Compound	Space group	Method	Remark	K/G	Compressional wave velocity [km s⁻¹]	Shear sound velocity [km s⁻¹]	Average sound velocity [km s⁻¹]	Debye temperature (Θ$_D$) [K]	κ$_L$,min [W m-1 K-1]
Mg$_4$TiPt$_5$	P4/mmm, no. 123	r2SCAN	metallic, and in good metals electrons carry most of the heat	2.23	4.37	2.32	2.59	309	0.81
CuCrTe4	P2/m	r2SCAN+rVV10	metallic, and in good metals electrons carry most of the heat	1.56	3.24	1.90	2.11	211	0.44
G-phase Ta$_6$Fe$_{16}$Si$_7$	-	r2SCAN	metallic, and in good metals electrons carry most of the heat	1.98	5.70	3.13	3.49	447	1.2
YGa$_3$Si	C2/m, no. 12	r2SCAN	metallic, and in good metals electrons carry most of the heat	1.84	4.69	2.63	2.93	325	0.77